First-principles data

Q: What does r2SCAN on HSE06 geometries give for W on Ga's site in β-Ga2O3 (C2/m) (charge 0, spin 3/2, on the Ga site with 6 O at a mean 2.00 Å, about Cs symmetry, nucleus: O with 2 Ga at 1.82 Å and 1 W at 2.07 Å, 2.07 Å from the atom with the most spin)?
A: The ¹⁷O quadrupolar coupling constant CQ is 5.90 MHz and the spin-up minus spin-down electron count in the atom's Voronoi cell is 0.111 electrons.

Task: estimate the PBEsol result for the band of the bend of OH bonded to Si (mixed with the Si-O stretch of OH bonded to Si; motion of the slab's own bonds; the lower in wavenumber of 2 such; one mode per cell) at the reacting site before the step O-SiMe3* + Si2Cl6 → O-Si(SiCl3)Cl2* + SiMe3Cl (earlier: SiMe3(NMe2) binds at O-H and loses NMe2 as HNMe2; SiCl3 = trichlorosilyl) on OH-terminated α-cristobalite SiO2(101) with 4.9 single Si-OH groups per nm² (slab model with a cell area of 1.6 nm²) (remark: not checked against measurements; rough, from few k-points).
Answer: infrared band strength per cell, summed over the two in-plane axes 72 km/mol

Task: estimate the r2SCAN+rVV10 on rev-vdW-DF2 geometries result for single Ca atom on S-deficient freestanding monolayer 1H-NbS2, one S atom removed from the top surface (remark: not checked against measurements; noisy, as this method makes the sheet falsely magnetic).
Answer: energy barrier for penetration through the sheet from above, measured from the landing site 4.24 eV and penetration barrier from below, relative to the landing site 4.24 eV

Q: What does DD-PBE0 on HSE06 geometries give for the titanium interstitial (Ti_i) in Ge (at the measured lattice, charge +2, spin 1, about C3v symmetry, nucleus: Ge with 4 Ge at 2.44 to 2.45 Å, 5.02 Å from the atom with the most spin, mean of 3 alike)?
A: The spin-up minus spin-down electron count in the atom's Voronoi cell is 0.007 electrons.

Q: What does r2SCAN+rVV10 give for Al- and Ta-codoped o-ZrO2 (Pca2₁), Al at 6.25% and Ta at 6.25% of the cation sublattice (in-plane cell vectors of the polar phase's (001) plane scaled by 0% biaxial strain, own orientation of lowest energy, one special quasi-random Zr28Al2Ta2O64 cell)?
A: The cell volume per cation is 33.45 Å3 and the half the trace of the in-plane stress tensor (tensile positive) is 0.0 GPa.

Task: estimate the r²SCAN result for an O atom (bonded to 4 In; 3.75 Å from the defect) at an O vacancy holding two H (charge 0; as two H on metals; the missing O was bonded to 2 In and 1 Zn; nearest metals Zn at 2.0 Å, In at 2.2 Å, In at 2.5 Å, Zn at 2.7 Å and In at 3.5 Å) in a-In-Zn-O (cation ratio In:Zn = 5:1) (remark: such values missed their lab check; a learned potential made the glass; includes a lasting rearrangement of the glass; the sign means little, as η is near 1).
Answer: nuclear quadrupole coupling constant C_Q of ¹⁷O 2.51 MHz and electric-field-gradient (EFG) asymmetry η 0.95

Q: What does ωB97M-V/SMD//B3LYP-D4 give for the aqueous reaction H3PO4 + Zn(OH)(SeH)(H2O)2 → Zn(OH)(OP(O)(OH)2)(H2O)2 + SeH2 (solutes in molecular (undissociated) form, 1 M in pure water, implicit solvation only) (remark: checked against only a few measurements)?
A: The Gibbs free energy change for the reaction at 25 °C is -8.6 kJ/mol and the electronic reaction energy ΔE is -19.7 kJ/mol.

Q: What does PBEsol on r2SCAN+rVV10 geometries give for a ferroelectric o-phase (Pca21) Hf0.5Zr0.5O2 (111) layer between two grounded Ru (0001) contacts (6 cation planes thick, ordered alloy, hcp Ru strained to fit the film, abrupt single-domain model, polarization counted from cubic fluorite, with Sn in place of all the outermost cations at its top interface, at the bottom electrode) (remark: the same calculation in r2SCAN+rVV10 missed its lab check; includes any change in the interface's bonding)?
A: The ΔφBn on switching P from pointing toward the electrode to pointing away from it is -0.24 eV.

Q: What does HSE06 give for a near-interface O vacancy with H incorporated in an amorphous Al2O3/bixbyite In2O3(001) stack (0.0 Å deep in a-Al2O3, measured from interface 2) (remark: one site in one model; a nearby site is lower; a lower state of another sort isn't counted; the passivant doesn't stay bonded at the defect; its depth differs with its charge; not checked against measurements)?
A: The detachment energy of hydrogen as a free atom, with the charge state staying at +1 is 3.72 eV.

Task: estimate the r2SCAN with semicore states result for an O atom (bonded to 4 In at 2.12 to 2.21 Å) in amorphous In-Ga-Zn oxide (In:Ga:Zn = 10:1:1) (defect-free, quenched sample 6) (remark: such values missed their lab check; a learned potential made the glass).
Answer: nuclear quadrupole coupling constant C_Q of ¹⁷O 2.09 MHz

Q: What does ωB97M-V/SMD//B3LYP-D4 give for the aqueous cleavage of the Si-O bond of Si(CH3)2(OH)-OH (a cluster model of a low-k organosilicate) by water (helped by H3PO4) (3 further explicit waters, etchant at 1 mol/L, direct path with no adduct) (remark: this method missed its lab check; the change with temperature is unreliable)?
A: The ΔG‡(80 °C, largest rise from reactants or any earlier minimum) is 93.5 kJ/mol, the decadic logarithm of the Eyring–Polanyi rate per bond in s⁻¹ at 80 °C with etchant at 1 mol dm⁻³ is -1.0, the ΔG‡(160 °C, largest rise from reactants or any earlier minimum) is 108.2 kJ/mol and the decadic logarithm of the Eyring–Polanyi rate per bond in s⁻¹ at 160 °C with etchant at 1 mol dm⁻³ is -0.1.

Q: What does PBEsol on HSE06 geometries give for Al on Hf's site next to interstitial Li in monoclinic HfO2 (P21/c) (charge +1, spin 1/2, about C1 symmetry)?
A: The summed spin population Σρ(Al) is 0.00 electrons, the summed spin population Σρ(Hf) is 0.00 electrons, the summed spin population Σρ(Li) is 0.00 electrons and the summed spin population Σρ(O) is 1.01 electrons.

Q: What does PBEsol give for Al on the Ir site at the coincidence interface between IrAl(110) and O-terminated α-quartz SiO2(0001) (1 antisite/1.27 nm², 10:6 surface-cell match, twist angle 0°, strain in SiO2 of 1.4% and -0.6%) (remark: the same calculation in r2SCAN missed its lab check; an idealized interface, with no sites tried inside the SiO2; the partner has distorted; the conductor would break within itself first; the fracture surfaces are metastable; the bare oxygen-rich face may have a lower form)?
A: The antisite-induced change in W_sep per atom, Rice–Wang thermodynamic model, antisite on the IrAl fracture surface (negative if embrittling) is 0.70 eV.

Task: estimate the r2SCAN with HSE06 band edges result for boron at the zirconium position (B_Zr) in lead zirconium oxide (PbZrO3) (Pbam, #55) (remark: a further charge may be stable; this method missed its lab check).
Answer: max. stable charge state q 1 e

Task: estimate the PBEsol result for polar orthorhombic (Pca21) ZrO2 with Er on 6.25% of the cation sites and compensating vacancies on 1.56% of the O sites (clamped to the polar phase's (111) plane at -2% biaxial strain, in its own lowest orientation, one quasi-random Zr30Er2O63 cell) (remark: not checked against measurements).
Answer: energy difference from the polar Pca2_1 film, E − E_film(Pca2_1) -0.7 meV per formula unit

Task: estimate the r²SCAN result for a Zn atom (bonded to 4 O; 2.76 Å from the defect) at interstitial H (charge -1; as a hydroxyl; nearest metals Zn at 2.3 Å, Zn at 2.4 Å, Zn at 2.5 Å, In at 2.5 Å and Zn at 2.8 Å) in amorphous 5:1:6 indium-gallium-zinc oxide (remark: not checked against measurements; a learned potential made the glass; it may ionize in a larger cell; metals trap two of the electrons, and in HSE06 such forms are almost never as stable as charge +1; without the cell's charged background, about 0.2 eV higher per unit of positive charge; with the core hole its sign may differ).
Answer: initial-state Zn 1s core-level binding energy shift relative to the Zn average in the defect-free film -0.25 eV and Zn 1s binding energy shift in the initial-state approximation, relative to the same atom without the defect -0.02 eV

Q: What does r²SCAN give for NaCl-type AlN with 4.17% In and 4.17% Y substitution on the cation sublattice (zero pressure, one Al44In2Y2N48 SQS) (remark: the same calculation in r2SCAN+rVV10 missed its lab check)?
A: The ΔE vs. wurtzite (B4) is 408.5 meV per formula unit.

Task: estimate the ωB97X-D3(BJ) result for gaseous RhOCl(PF3)2 (remark: a species has a lower, rearranged form).
Answer: electric dipole moment 1.02 D

Q: What does HSE06 give for lead at the zirconium position (Pb_Zr) in ZrSiO4 (I41/amd, #141) (remark: spin-orbit coupling matters here, and is left out; a charge may not be stable; the host's gap may be too narrow)?
A: The E(0/-) - E_VBM is 3.49 eV, the E_CBM - E(0/-) is 2.97 eV, the E(-/2-) - E_VBM is 3.49 eV and the E_CBM - E(-/2-) is 2.96 eV.

Task: estimate the r2SCAN+rVV10 with HSE06 band edges result for rhenium at the arsenic position (Re_As) in As2Se3 (C2/m, #12) (at the 4i position with 6 Se nearest neighbours, average bond length 2.68 Å, with elemental reservoirs) (remark: not checked against measurements).
Answer: formation energy with the Fermi level at midgap 0.30 eV and favoured charge state with the Fermi energy at the middle of the band gap 1 e

Task: estimate the r2SCAN+rVV10 result for perovskite BaTiO3 with 4 Bi for Ba and 4 Sc for Ti in 8 formula units (one quasi-random cell, stress-free, space group Cc, pseudocubic axes a ≤ b ≤ c) (remark: not checked against measurements).
Answer: lattice parameter a 4.003 Å, lattice constant b 4.003 Å, lattice parameter c 4.199 Å, volume per f.u. 67.28 Å3, mean metal–anion–metal bridging angle between octahedra 163.4 degrees and maximum deviation of the cell angles from 90° 0.5 degrees

Q: What does r²SCAN give for diffusion of interstitial manganese in niobium nitride (Nb4N3) (I4/mmm, #139) (remark: not checked against measurements; a lower path may be missing)?
A: The migration energy for three-dimensional diffusion is 2.28 eV and the formation energy of the highest transition state for Mn migration, referenced to bulk Mn is 6.72 eV.

Q: What does rev-vdW-DF2 give for AlH(CH3) on the Al/Ir-terminated (110) surface of IrAl at an initial F coverage of 9.8 atoms nm⁻² (periodic surface cell of 1.02 square nanometres) (remark: the surface itself rearranges; the layer rearranges into a higher form than its reference, and a lower one may exist; the layer has a lower arrangement that the search missed; the search may have missed a lower arrangement of the layer; may include a further rebuilding of the surface)?
A: The shortest Al-Ir distance (adsorbate Al, surface Ir) is 2.64 Å, the shortest bond from adsorbate Al to surface Al is 2.88 Å, the shortest H-Ir distance (adsorbate H, surface Ir) is 1.63 Å, the length of the Al–C bond in the adsorbed state is 1.92 Å, the length of the C–H bond in the adsorbed state is 1.10 Å and the length of the Al–H bond in the adsorbed state is 1.94 Å.

Task: estimate the HISS result for the Al2O3/4H-SiC(0001) interface with one nearby Si atom replaced by C (interface 2: Al2O3 on C-face 4H-SiC(000-1), depth in SiC: 0.6 Å, nearest neighbors of site: 4 C) (remark: one site in one model; a metastable level in HSE06; includes a wider rearrangement of the stack; the same calculation in HSE06 missed its lab check).
Answer: +2/-1 CTL referenced to the 4H-SiC VBM 1.92 eV, +1/0 CTL referenced to the 4H-SiC VBM 2.09 eV and 0/-1 CTL referenced to the 4H-SiC VBM 1.89 eV